Computed values

Calculations on a (100)-oriented surface of tetragonal intermetallic MoCo3Ni4 (space group I4/mmm, No. 139) (3.5 Å film) with DFT-r2SCAN yield a surface energy of 2.5 J/m2.
Calculations on a (100)-oriented surface of tetragonal intermetallic SrMgPt2Sn (space group I-4m2, No. 119) (4.3 Å film) with TM (remark: doubtful: it includes the strain energy of another functional's geometry) yield a surface energy of 1.2 J/m2.
With vdW-DF2, we obtain for a (11-20)-oriented surface of trigonal Li2ZrF6 (10.0 Å film) (remark: doubtful: it includes the strain energy of another functional's geometry) a surface energy of 0.9 J/m2.
With rigid-ion Morse (force field), we obtain for a (001)-oriented surface of monoclinic Mg2GeSi2O8 (space group C2/m, No. 12) (15.2 Å film) a surface energy of 1.8 J/m2.
With DFT-r2SCAN, we obtain for a (110)-oriented surface of tetragonal yttrium indium selenide Y5InSe4 (space group I4/m, No. 87) (12.9 Å film) a surface energy of 0.8 J/m2.
With WC, we obtain for a (0001)-oriented surface of hexagonal platinum telluride Pt2Te (space group P63/mmc, No. 194) (17.4 Å film) (remark: doubtful: it includes the strain energy of another functional's geometry) a surface energy of 2.1 J/m2.
Calculations on a (10-10)-oriented surface of trigonal titanium indium oxide Ti6In2O (space group P-3m1, No. 164) (15.2 Å film) with MACE-MPA-0 (machine-learned potential) yield a surface energy of 1.4 J/m2.
Calculations on a (100)-oriented surface of tetragonal intermetallic Co3Ag2Cu2 (space group I4mm, No. 107) (4.0 Å film) with MACE-MPA-0 (machine-learned potential) yield a surface energy of 1.5 J/m2.
With HISS, we obtain for the (001) surface of Ta6RhPt5 (space group Immm) (17.8 Å film) (remark: doubtful: it includes the strain energy of another functional's geometry) a surface energy of 3.0 J/m2.
Calculations on a (100)-oriented surface of triclinic magnesium titanium oxide MgTiO3 (space group P-1, No. 2) (15.1 Å film) with DFT-PBEsol yield a surface energy of 0.8 J/m2.
With DFT-HSE06, we obtain for a (101)-oriented surface of tetragonal intermetallic Co2CuAl3 (space group P4/mmm, No. 123) (10.8 Å film) (remark: doubtful: it includes the strain energy of another functional's geometry) a surface energy of 2.5 J/m2.
Calculations on the (010) surface of NbW (space group Cmmm) (4.5 Å film) with WC (remark: doubtful: it includes the strain energy of another functional's geometry) yield a surface energy of 2.9 J/m2.